DFT results

| Formula | Method | Remark | Electronic reaction energy [eV] | Reaction free energy with each gas at 1 bar (200 °C) [eV] | Reaction free energy with each gas at 1 bar (300 °C) [eV] | Reaction free energy with each gas at 1 bar (400 °C) [eV] |
|---|---|---|---|---|---|---|
| reaction Ru(C2H5)Cp(CO)2(g) + (CH3)3CNH2(g) → Ru(s) + 5 C2H4(g) + HCN(g) + 2 CO(g) | r²SCAN+rVV10//rev-vdW-DF2 | this method missed its lab check, putting depositions too far uphill | 7.34 | 2.26 | 1.31 | 0.38 |